Simulation summary

DFT-r2SCAN predicts that the cubic Sc3ZnN(1 1 0) surface [Pm-3m] has a WF of 2.6 eV.